Crystal; Space group; System; Functional; Remark; Result
Pt7Co2; #69; -; r2SCAN-L; -; "density of states within about 0.2 eV of the Fermi level 0.960 states/eV per atom; spin polarisation near the Fermi level -35.50 %; largest spin moment on one atom 2.106 μB"
CuAuTiHf; #99; -; HSE06; -; "density of states within about 0.2 eV of the Fermi level 0.429 states/eV per atom; mean Fermi velocity 5.133 10⁵ m/s"
MnMoTa2; #123; -; HSE06; -; "density of states within about 0.2 eV of the Fermi level 0.623 states/eV per atom; mean Fermi velocity 4.988 10⁵ m/s"
PtSbSe; #156; (11-20) face, 3.9 Å thick film; HSE06; doubtful; density of states within about 0.2 eV of the Fermi level 0.667 states/eV per atom
Ag7Pt3; #25; (110) face, 4.6 Å thick film; r2SCAN; doubtful; density of states within about 0.2 eV of the Fermi level 0.659 states/eV per atom
Mo3Hf2Si4; #14; (100) face, 12.5 Å thick film; WC; -; density of states within about 0.2 eV of the Fermi level 0.612 states/eV per atom
RuZr4; #87; (100) face, 11.7 Å thick film; r2SCAN+SOC; -; density of states within about 0.2 eV of the Fermi level 1.095 states/eV per atom
CoY3Te; #11; (010) face, 11.6 Å thick film; HSE06; -; density of states within about 0.2 eV of the Fermi level 0.512 states/eV per atom
Zr8Sc; -; slab cut parallel to the (001) plane, t ≈ 9 Å, outermost Sc atoms replaced with Hf; rev-vdW-DF2; -; density of states within about 0.2 eV of the Fermi level 1.935 states/eV per atom
In5Cu2Sr; #12; (001) face, 4.0 Å thick film; HSE06; -; density of states within about 0.2 eV of the Fermi level 0.777 states/eV per atom
AlZn2Ti5; #139; (100) face, 4.0 Å thick film; HSE06; -; density of states within about 0.2 eV of the Fermi level 0.689 states/eV per atom
Y2Ge3; Immm; (001) surface, 8.3 Å film; PBEsol; -; density of states within about 0.2 eV of the Fermi level 0.593 states/eV per atom